At the DD-PBE0 on HSE06 geometries level, a tantalum atom occupying a hafnium lattice site paired with a barium atom occupying a hafnium lattice site in monoclinic HfO2 (charge 0, spin 1/2, about C1 symmetry, nucleus: Ta with 7 O at 1.85 to 2.24 Å, part of the defect, 4.68 Å from the atom with the most spin) (remark: transition-metal guests' couplings missed their lab check; this charge is never the stable one; the isotropic part lacks core polarization) shows a ¹⁸¹Ta anisotropic hyperfine parameter b (A∥ = a + 2b) of 0.10 MHz.